PBE0 run on ScTaO4 (P2_1, #4), N-on-O substitution (site 4 of 4), 12.5% N (remark: doubtful) finished: theoretical widest gap near the Fermi level = 3.081 eV
HSE06+D3(BJ) run on ZrTe2 (P6_3mc, #186), 2D slab, 2 layers finished: theoretical band gap = 0.00 eV
HISS run on SnZnTe2 (P6_3mc, #186), 2D slab, 1 layer finished: theoretical smallest direct gap = 1.991 eV
HSE06 run on Mg3RuRh2Sn3 (P-62m), (10-10) surface, 13.0 Å film (remark: doubtful: it includes the strain energy of another functional's geometry) finished: surface energy = 1.32 J/m²
r2SCAN run on V3WMn4 (Pmmm, #47), Fe-on-Mn substitution (next to 6 Mn, 6 V and 2 W), 1 in 16 (remark: doubtful) finished: lattice constant a = 2.972 Å, lattice constant b = 4.252 Å, lattice constant c = 8.535 Å, mean distance from the doped site to its 14 nearest neighbours = 2.768 Å, change in volume per atom = 11.70 %
r2SCAN run on (10-11)-oriented RuPt2Al4 surface (R-3m, #166), 10.8 Å film finished: surface energy = 1.92 J/m²
PBEsol run on Gd2Si2O7 (C2/m, #12), neutral missing O atom (site 3 of 3), 33-atom cell finished: net spin moment of the cell = 42 μB, largest spin moment on one atom = 6.860 μB
r2SCAN+D3(BJ) run on CdSn3O4 (P21/m), F substituting for O (site 1 of 4), 1 in 16 finished: substitution energy = -1.26 eV